First-principles data

r²SCAN gives In₂TeO₆ (indium tellurate) [P321] (partner: Ag(001)) a work of adhesion at the interface with Ag(001) calculated with the r2SCAN functional of 1.20 J/m², a r2SCAN wetting ratio with Ag(001) of 0.60 and an interfacial energy with Ag(001) (r2SCAN) of 1.36 J/m².